Simulation summary

| Crystal | Space group | Case | Functional | Remark | Result |
|---|---|---|---|---|---|
| Sn₂Cu₂AsP₂Sb | C2, no. 5 | - | HSE06 | - | calculated bandgap 0.0 eV |
| Pt₆Co₇ | R3̄m, no. 166 | - | MACE-MPA-0 (machine-learned potential) | - | elastic stiffness coefficient c44 34.74 GPa; VRH Poisson's ratio 0.397; longitudinal acoustic velocity (polycrystalline average) 4.502 km s⁻¹; transverse acoustic velocity vT in polycrystalline form 1.860 km s⁻¹; θD from elastic constants 264.9 K |
| (101̄0) SnCo₃Nb₂ surface | P6₃/mmc, no. 194 | 8.6 Å film | r2SCAN+rVV10 | - | DOS within ~0.2 eV of EF 1.139 states/eV per atom |
| Zr₂Sr₂Sb₂OF₂ | I4/mmm, no. 139 | neutral Sr vacancy, 36-atom cell, from the pure elements | r2SCAN | - | defect formation energy 3.9 eV |
| La3NiSn | P63/mmc | Cd substituting for Sn, 1 in 6 | PBEsol | - | DOS within ~0.4 eV of EF 1.025 states/eV per atom |
| Ag₂Ti | P6/mmm, no. 191 | - | r2SCAN | - | ΔHf 0.1 eV/atom |
| (100) Cu₅Au₂Pd₄ surface | C2/m, no. 12 | 6.4 Å film | r2SCAN+SOC | doubtful | DOS within ~0.2 eV of EF 0.453 states/eV per atom |
| AlRh₆Zr | P4/mmm, no. 123 | - | PBEsol | - | DOS within ~0.4 eV of EF 0.874 states/eV per atom |
| (100) SnMgP surface | P4/nmm, no. 129 | 4.4 Å film | SevenNet-0 (machine-learned potential) | - | γ_surf 0.4 J m-2 |
| (110) AlGaNP surface | Pmc2₁, no. 26 | 9.1 Å film | HSE06 | - | calculated bandgap 2.3 eV |
| Sr2Au3Al6 | P31m | Ca substituting for Sr, 1 in 6 | AM05 | doubtful: it includes the strain energy of another functional's geometry | substitution energy -0.1 eV |
| (112̄0) MoNbN surface | P3m1, no. 156 | 6.2 Å film | MS0 | - | DOS within ~0.2 eV of EF 0.535 states/eV per atom |
| (010) Co₂Sc₃Si₄ surface | C2/m, no. 12 | 5.8 Å film | LDA | doubtful: it includes the strain energy of another functional's geometry | γ_surf 2.3 J m-2 |
| Pd₂PtTe₃Se₃ | P3m1, no. 156 | - | r2SCAN | - | a-axis lattice constant 3.922 Å; c lattice constant 15.40 Å |
| (001) strontium zirconium trioxide surface | C2/c, no. 15 | 11.1 Å film | optB88-vdW | - | E_vac − E_VBM 5.1 eV |
| (001) AuPd₂ surface | C2/c, no. 15 | 4.6 Å film | PET-MAD-S 1.6 (machine-learned potential) | - | γ_surf 1.2 J m-2 |